Computed values

Ga₂SeS, arsenic atom occupying a sulfur lattice site (As_S) in a sheet, 1-in-8 replacement / PBEsol+D3 / electron affinity 5.3 eV
trigonal Ca₂SnTe₃ (112̄0) surface (P3̄m1), 13.4 Å thick film / HISS / electron affinity 2.9 eV
SiTe₂, sheet / TM / electron affinity 3.6 eV
trigonal Ga₃As₂Sb (101̄0) surface (P31m), 12.3 Å thick film / rSCAN / electron affinity 3.9 eV
InGaP2 (Pmc21), (110) surface, 10.3 Å film / BLYP+D3(BJ) / electron affinity 3.4 eV
RaMg2S3 (Immm), (010) surface, 13.0 Å film / hybrid DFT (HSE06) / electron affinity 2.3 eV
monoclinic Sr₂ZnPAs (100) surface (P2₁/m), 7.0 Å thick film / HISS / electron affinity 2.3 eV
Cd3HgS2Te2 (P3m1), (11-20) surface, 4.4 Å film / BEEF-vdW / electron affinity 3.8 eV
monoclinic VTaO₄ (001) surface (P2₁/c), 7.5 Å thick film / hybrid DFT (HSE06) / electron affinity 3.7 eV
tetragonal Na₂MgSnSe₄ (100) surface (I4̄), 17.2 Å thick film / DFT-PBEsol / electron affinity 4.2 eV
orthorhombic SiGe (100) surface (Pmma), H-terminated 7.8 Å slab / vdW-DF-cx / electron affinity 3.4 eV
SrScCuSeTe2 (Cmcm), (110) surface, 7.9 Å film / hybrid DFT (HSE06) / electron affinity 3.4 eV
monoclinic K₂S₂O₅ (010) surface (P2₁/m), 9.2 Å thick film / DFT (LDA) / electron affinity 2.6 eV
rhombohedral RbLi₂InCl₆ (112̄0) surface (R3̄), 12.7 Å thick film / DFT (r2SCAN) / electron affinity 3.7 eV
Ga3Al2N3P2 (R3m), (11-20) surface, 6.8 Å film / DFT-PBEsol / electron affinity 4.2 eV
rhombohedral K₄HgP₂ (112̄0) surface (R3̄m), 11.2 Å thick film / WC / electron affinity 1.3 eV
beta-BiFeO₃ (100) surface, 8.3 Å thick film / DFT (r2SCAN) (remark: not the ground state) / electron affinity 4.7 eV
trigonal CsNaCd₂Sb₂ (112̄0) surface (P3̄m1), 12.1 Å thick film / r2SCAN+D3(BJ)-ATM / electron affinity 3.0 eV
SrPtPoO6 (P312), (11-20) surface, 8.1 Å film / DFT-PBEsol (remark: doubtful: the cell isn't fully relaxed) / electron affinity 5.6 eV
trigonal CdHgSSe (112̄0) surface (P3m1), 8.5 Å thick film / DFT (LDA) / electron affinity 4.6 eV
AlPSiS, neutral sulfur-on-phosphorus antisite defect (S_P) in a sheet, 48-atom host supercell / hybrid DFT (HSE06) (remark: doubtful: the cell's symmetry or starting geometry may have kept it from a lower structure) / electron affinity 4.3 eV
NiWO4 (P2/c), (110) surface, 3.5 Å film / DFT (r2SCAN) (remark: not the ground state; doubtful: this method may have relaxed the cell to another structure than the given one) / electron affinity 5.6 eV
triclinic Cs₂ThH₂S₄ (110) surface (P1̄), 6.5 Å thick film / DFT (r2SCAN) / electron affinity 1.9 eV
orthorhombic Ba₂PbF₆ (001) surface (Immm), 6.4 Å thick film / hybrid DFT (HSE06) / electron affinity 0.5 eV
tetragonal Al₃PAs₂ (100) surface (I4̄m2), 6.0 Å thick film / HSE12 / electron affinity 4.9 eV
trigonal Ge₂Bi₂Se₅ (P3̄m1), sheet, 1 layer thick / rSCAN / electron affinity 4.8 eV
triclinic ScSe₂ (P1̄), sheet, 1 layer thick / DFT (LDA) / electron affinity 4.7 eV
Si₂Se, bismuth atom occupying a selenium lattice site (Bi_Se) in a sheet, 1-in-16 replacement / hybrid DFT (HSE06) (remark: doubtful) / electron affinity 4.5 eV
wolframite-type FeVO₄ (001) surface (P2/c), 9.5 Å thick film / PBEsol+U (remark: not the ground state) / electron affinity 5.2 eV
rhombohedral CdZn₄S₂Te₃ (112̄0) surface (R3m), 6.2 Å thick film / HISS+SOC / electron affinity 3.3 eV
orthorhombic BiSbTe₃ (Pmn2₁), sheet, 1 layer thick / r2SCAN+D3(BJ) / electron affinity 4.1 eV
rhombohedral AlBiS₂ (112̄0) surface (R3̄m), 5.2 Å thick film / r2SCAN+SOC / electron affinity 4.8 eV